Calculated properties

crystal; system; functional; remark; log10 of the rate constant of the reaction from the adsorbed state in s⁻¹ (250 °C)
amorphous SiO2 surface with an OH density of 4.1 nm⁻²; "reaction O-[C3H9Si]* + Ru(EtCp)(dmpd) → O-Ru(EtCp)* + [C3H9Si]dmpd (Ru(EtCp)(dmpd) = (2,4-dimethylpentadienyl)(ethylcyclopentadienyl)ruthenium) at a full inhibitor layer of (dimethylamino)trimethylsilane (bound by SiMe3(NMe2) + H* → SiC3H9* + C2H7N; 2.8 per nm²), less one molecule per cell,, surface cell area 1.45 nm², p = 10 Pa"; transition-state theory on rev-vdW-DF2//r2SCAN+rVV10; "not checked against measurements; a higher saddle may lie on the way; from a constrained structure, not a true saddle; one patch of a glass that a learned potential made; the slab has a lower form; with estimated vibrations"; -13.8